First-principles data

ωB97M-V//r2SCAN+rVV10 run on clean GaSb(110), reaction GaCH3(g) → GaCH3* (adsorption of a growth species), 1.58 nm² cell (remark: not checked against measurements) finished: energy of the adsorbed system relative to the separated surface and adsorbate = -1.43 eV
HSE06-D3//r2SCAN+rVV10 run on AlCl3 on the bare Y2O3(111) surface, bixbyite structure, undissociated, 0.52 molecules/nm² (remark: not checked against measurements; at best metastable, as a reacted form is lower in r2SCAN+rVV10) finished: adsorption energy relative to ½ Al2Cl6 = -3.63 eV
BEEF-vdW on rescaled rev-vdW-DF2 geometries run on O/W(110), 1.8 O atoms per nm², energetically preferred site (remark: the same calculation in rev-vdW-DF2 missed its lab check on pure metals) finished: ΔE_O = E(O*) − E(*) − [E(H2O, gas) − E(H2, gas)] = -1.79 eV
r2SCAN+rVV10 run on bare InP(001)(2×4) mixed-dimer surface, reaction As2(g) → As2* (adsorption of a growth species), lateral cell area of 2.77 nm² (remark: not checked against measurements; a bond of the slab itself opens) finished: energy of the adsorbed system relative to the separated surface and adsorbate = -3.01 eV
HSE06-D3//r2SCAN+rVV10 run on BH3/Ge(100) adsorption system, bare p(2×2) substrate with buckled dimers, undissociated, 0.78 molecules/nm² (remark: the same calculation in r2SCAN+rVV10 missed its lab check) finished: adsorption energy relative to ½ B2H6 = -0.37 eV
rev-vdW-DF2 run on P/Al(111), 2.0 P atoms per nm², energetically preferred site (remark: this method missed its lab check on pure metals) finished: adsorption energy of P relative to gas-phase PH3 − 3/2 H2 (negative = exothermic) = -1.01 eV
HSE06-D3//r2SCAN+rVV10 run on AlMe2Cl adsorbed on bare α-Al2O3(1-102), undissociated, 0.82 molecules/nm² (remark: not checked against measurements) finished: adsorption energy relative to half a free dimethylaluminium chloride molecule, [AlMe2Cl]2 = -2.56 eV
BEEF-vdW on rescaled rev-vdW-DF2 geometries run on atomic P adsorbate on the Si-terminated CoSi2 (111) facet, 2.0 P atoms per nm², energetically preferred site (remark: the same calculation in rev-vdW-DF2 missed its lab check on pure metals; the thin clean slab is slightly more stable with its upper planes slid) finished: adsorption energy of P relative to gas-phase PH3 − 3/2 H2 (negative = exothermic) = -0.54 eV
rev-vdW-DF2 on r2SCAN+rVV10 geometries run on Ne/graphene (single atom, free-standing sheet, C₆-ring vacancy with its 6 edge atoms replaced by N) (remark: r2SCAN+rVV10 missed its lab check on the few such cases measured) finished: physisorption energy E_phys (negative if exothermic) = -0.049 eV
HSE06-D3(BJ) on r2SCAN+rVV10 geometries run on one Ne atom on free-standing monolayer h-BN with a divacancy (remark: r2SCAN+rVV10 missed its lab check on the few such cases measured) finished: physisorption energy E_phys (negative if exothermic) = -0.029 eV, energy of the local minimum inside the opening referenced to the gas-phase species = -0.030 eV
HSE06-D3//r2SCAN+rVV10 run on AlMe2Cl adsorbed on bare Si(111), with adatoms and rest atoms (2×2), coverage 0.65 per nm², intact (remark: the same calculation in r2SCAN+rVV10 missed its lab check; partly dissociated, with a bond stretched by over 18%; at best metastable, as a reacted form is lower in r2SCAN+rVV10) finished: adsorption energy relative to half a free dimethylaluminium chloride molecule, [AlMe2Cl]2 = -1.06 eV
HSE06-D3//r2SCAN+rVV10 run on AlMe2Cl adsorbed on bare monoclinic HfO2(-111), undissociated, 0.76 molecules/nm² (remark: not checked against measurements) finished: adsorption energy relative to half a free dimethylaluminium chloride molecule, [AlMe2Cl]2 = -2.37 eV
rev-vdW-DF2//r2SCAN+rVV10 run on AlCl3 on fluorinated anatase TiO2(101) (5.2 terminal and 5.2 bridging F per nm²), undissociated, 0.86 molecules/nm² (remark: not checked against measurements) finished: adsorption energy relative to ½ Al2Cl6 = -0.13 eV
RPBE-D3//r2SCAN+rVV10 run on AlMe2Cl adsorbed on bare GaN(10-10), coverage 1.01 per nm², intact (remark: not checked against measurements; at best metastable, as a reacted form is lower in r2SCAN+rVV10) finished: adsorption energy relative to half a free dimethylaluminium chloride molecule, [AlMe2Cl]2 = -2.00 eV
rev-vdW-DF2 run on atomic Cl on the Pd(111) surface, 1.7 Cl atoms/nm², most stable site (remark: this method missed its lab check on pure metals) finished: adsorption energy (Cl taken from gaseous HCl minus ½ H2, negative if exothermic) = -1.01 eV
ωB97M-V//r2SCAN+rVV10 run on AlMe3 adsorbed on β-Si3N4(0001) with 6.0 OH and 6.0 NH per nm², undissociated, 0.67 molecules/nm² (remark: not checked against measurements; the surface is metastable, as it has a lower form) finished: E(adsorbate/surface) − E(surface) − ½E(Al2Me6) = -0.70 eV
rev-vdW-DF2//r2SCAN+rVV10 run on AlMe3 adsorbed on 4H-SiC(0001), with one H on each top Si atom, undissociated, 1.02 molecules/nm² (remark: not checked against measurements) finished: E(adsorbate/surface) − E(surface) − ½E(Al2Me6) = 0.08 eV
rev-vdW-DF2 on r2SCAN+rVV10 geometries run on one He atom on free-standing graphene with a ten-atom hole (two fused rings) whose 8 rim atoms each carry one H (remark: r2SCAN+rVV10 missed its lab check on the few such cases measured) finished: physisorption energy E_phys (negative if exothermic) = -0.023 eV
HSE06-D3(BJ) on r2SCAN+rVV10 geometries run on one molecule of CO on a suspended single-layer h-BN nanosheet with a V6 pore (one hexagon removed) whose 6 edge atoms are each decorated with one H (remark: r2SCAN+rVV10 missed its lab check on the few such cases measured) finished: adsorption energy (in its physisorption well on the way out, negative if bound) = -0.110 eV, adsorption energy (in its physisorption well on the way in, negative if bound) = -0.102 eV
BEEF-vdW on rescaled rev-vdW-DF2 geometries run on atomic H on the Ni/Si-terminated NiSi(111) surface, axes b < a < c, 1.3 H atoms/nm², most stable site (remark: the same calculation in rev-vdW-DF2 missed its lab check on pure metals) finished: adsorption energy of H relative to ½ H2(g) (negative = exothermic) = -0.57 eV
HSE06-D3//r2SCAN+rVV10 run on AlCl3 adsorbed on diamond(100)-(2×1), with one H on each dimer atom, coverage 0.99 per nm², intact (remark: not checked against measurements) finished: adsorption energy relative to ½ Al2Cl6 = 0.18 eV
ωB97M-V//r2SCAN+rVV10 run on AlCl3 on amorphous Ta2O5 with 4.7 OH/nm², undissociated, 0.79 molecules/nm² (remark: not checked against measurements; partly dissociated, with a bond stretched by over 18%; one small patch, and a learned potential made the glass; the surface is metastable, as it has a lower form) finished: adsorption energy relative to ½ Al2Cl6 = -1.99 eV
RPBE on rescaled rev-vdW-DF2 geometries run on Si(ads) on the (Al,Ir)-terminated (110) face of IrAl, 2.0 Si atoms per nm², energetically preferred site (remark: the same calculation in rev-vdW-DF2 missed its lab check on pure metals) finished: adsorption energy (Si taken from solid Si, negative if exothermic) = -0.41 eV
ωB97M-V//r2SCAN+rVV10 run on AlMe3 adsorbed on hydroxylated hexagonal La2O3(0001), with 10.0 OH per nm², undissociated, 0.83 molecules/nm² (remark: not checked against measurements; one of several forms of this termination; the surface is metastable, as it has a lower form; a bond of the surface opens) finished: E(adsorbate/surface) − E(surface) − ½E(Al2Me6) = -1.90 eV
RPBE-D3//r2SCAN+rVV10 run on AlCl3 on the clean, siloxane-closed (0001) surface of α-quartz SiO2, undissociated, 0.70 molecules/nm² (remark: not checked against measurements) finished: adsorption energy relative to ½ Al2Cl6 = 0.01 eV
r2SCAN+rVV10 run on H-terminated GaP(001)-(2×2), reaction InCH3(g) → InCH3* (adsorption of a growth species), one H on each dimer, 1.18 nm² cell (remark: not checked against measurements) finished: adsorption energy (negative if bound) = -0.82 eV
r2SCAN+rVV10 on rescaled rev-vdW-DF2 geometries run on atomic C adsorbate on the Si-terminated PtSi (011) facet, axes b < a < c, 1.3 C atoms/nm², most stable site (remark: the same calculation in rev-vdW-DF2 missed its lab check on pure metals) finished: Ead for CH4(g) → C(ad) + 2 H2(g) (Ead < 0 exothermic) = 3.50 eV
RPBE on rescaled rev-vdW-DF2 geometries run on N/Rh(110), 1.6 N atoms per nm², energetically preferred site (remark: the same calculation in rev-vdW-DF2 missed its lab check on pure metals) finished: adsorption energy of N relative to gas-phase NH3 − 3/2 H2 (negative = exothermic) = 0.87 eV
BEEF-vdW on rescaled rev-vdW-DF2 geometries run on B(ads) on the (Al,Sc)-terminated (111) face of Al3Sc, 1.1 B atoms per nm², energetically preferred site (remark: the same calculation in rev-vdW-DF2 missed its lab check on pure metals) finished: adsorption energy of B relative to gas-phase BH3 − 3/2 H2 (negative = exothermic) = -0.20 eV
HSE06-D3(BJ) on r2SCAN+rVV10 geometries run on one H2 molecule on free-standing pristine monolayer 1T-PtSe2 (remark: r2SCAN+rVV10 missed its lab check on the few such cases measured) finished: physisorption energy E_phys (negative if exothermic) = -0.066 eV
r2SCAN+rVV10 run on AlMe2Cl adsorbed on hydroxylated β-Ga2O3(010), with 5.8 terminal OH and 5.8 bridging OH per nm², coverage 0.73 per nm², intact (remark: not checked against measurements) finished: adsorption energy relative to half a free dimethylaluminium chloride molecule, [AlMe2Cl]2 = -1.32 eV
BEEF-vdW on rescaled rev-vdW-DF2 geometries run on atomic B on the Ru/Si-terminated CsCl-type RuSi(110) surface, 1.4 B atoms/nm², most stable site (remark: the same calculation in rev-vdW-DF2 missed its lab check on pure metals) finished: adsorption energy of B relative to gas-phase BH3 − 3/2 H2 (negative = exothermic) = 0.13 eV